Computed values

Formula; Case; Method; Remark; Zinc-67 quadrupolar coupling C_Q [MHz]
amorphous Ga-Zn oxide (Ga:Zn = 1:2); "Zn atom (bonded to 4 O; 2.83 Å from the defect) at interstitial H (charge -1; as H on metal; nearest metals Zn at 1.7 Å, Ga at 1.8 Å, Ga at 2.7 Å, Zn at 2.8 Å and Zn at 3.0 Å)"; LAK on r²SCAN geometries; "such values missed their lab check; a learned potential made the glass; usually not the lowest form at this charge; includes a lasting rearrangement of the glass"; -19.7
amorphous Ga-Zn-O with Ga:Zn = 1:1; "Zn atom (bonded to 3 O; to 4 O without the defect; 2.41 Å from the defect) at an O vacancy holding one H (charge +1; as H on metal; the missing O was bonded to 2 Ga and 2 Zn; nearest metals Ga at 1.8 Å, Ga at 2.1 Å, Zn at 2.4 Å, Zn at 2.4 Å and Zn at 3.5 Å)"; HSE06 on r²SCAN geometries; "such values missed their lab check; a learned potential made the glass"; 54.4
amorphous In-Zn-O with In:Zn = 1:5; "Zn atom (bonded to 4 O; 2.78 Å from the defect) at interstitial H (charge -1; as H on metal; nearest metals Zn at 1.7 Å, In at 1.9 Å, Zn at 2.7 Å, Zn at 2.8 Å and Zn at 3.0 Å)"; HSE06 on r²SCAN geometries; "such values missed their lab check; a learned potential made the glass; usually not the lowest form at this charge; includes a lasting rearrangement of the glass"; -19.9
amorphous In-Ga-Zn oxide (In:Ga:Zn = 2:1:3); "Zn atom (bonded to 3 O; 3.80 Å from the defect) at an O vacancy holding one H (charge +1; as H on metal; the missing O was bonded to 3 In and 1 Zn; nearest metals In at 2.0 Å, In at 2.1 Å, Zn at 2.5 Å, In at 2.6 Å and Zn at 3.2 Å)"; HSE06 on r²SCAN geometries; "such values missed their lab check; a learned potential made the glass"; 51.9